First-principles data

At the DFT (PBEsol) level, Y substituting for Ru at the basal ⟨a⟩ edge dislocation in hexagonal Ru [P6$_3$/mmc] (dislocation with 1/3⟨11-20⟩ Burgers vector on the (0001) slip plane, line parallel to ⟨1-100⟩, supercell length 9.3 Å per defect along the line) shows a distance between Y and its closest neighboring atom at the core of 2.62 angstrom, a Löwdin atomic charge of Y at the dislocation core of -0.11 e, a separation between the most favourable binding site and the centre of the dislocation core of 1.8 angstrom and an excess Voronoi cell volume at its preferred segregation site in the solute-free core of 8.9 %.
According to DFT (PBEsol), yttrium replacing tungsten at the pure edge (1/2)⟨111⟩ dislocation in cubic W [Im-3m] (dislocation with b = 1/2⟨111⟩ lying along ⟨112⟩ in the (110) slip plane, defect–image distance 7.7 Å along the line) has a distance between Y and its closest neighboring atom in the bulk of 2.79 angstrom and a q_Löwdin(Y), bulk of -0.44 e.